First-principles data

Co at the (10-12)[1-210] symmetric tilt grain boundary in hcp Ru, one solute atom per 0.69 nm² by DFT (r2SCAN) (remark: not checked against measurements) → free-surface segregation energy, ΔE_seg^FS, relative to substitutional solute in bulk Ru, for the lowest-energy site on either fracture surface (negative = segregation favored) -0.67 eV